First-principles data

According to DFT (PBEsol), tetragonal AuHfTi (P4/nmm, No. 129) has a formation energy from the elements of -0.41 eV atom⁻¹.